First-principles data

r²SCAN+rVV10 predicts that the (010) surface of MoWGeSi3 [Amm2] (6.8 Å thick) has an electronic DOS in a window of about ±0.2 eV centered on the Fermi energy of 0.691 states/eV per atom.
WC predicts that Ru3W [P63/mmc] has an electronic DOS in a window of about ±0.2 eV centered on the Fermi energy of 1.018 states/eV per atom.
GGA-PBEsol gives the (100) surface of orthorhombic NiGe [Pnma] (10.6 Å film) an electronic DOS in a window of about ±0.2 eV centered on the Fermi energy of 0.443 states/eV per atom.
GGA-PBEsol predicts that the (11-20) surface of Ge2SiC [R3m] (8.8 Å thick) has an electronic DOS in a window of about ±0.2 eV centered on the Fermi energy of 0.301 states/eV per atom.